Calculated properties

1. HgZn5Se3Te3 (Cm), Cl substituting for Te (site 2 of 3), 1 in 9: LDA (remark: doubtful: it includes the strain energy of another functional's geometry) energy of substitution 0.11 eV
2. Sc7CBr12 (R3), iodine dopant on a bromine site (IBr) (site 3 of 4), on 1 of 24 sublattice sites: HSE (remark: doubtful: the cells may differ in a second way, such as a distortion that only some of them made, so their differences needn't come from the stated change) energy of substitution 0.65 eV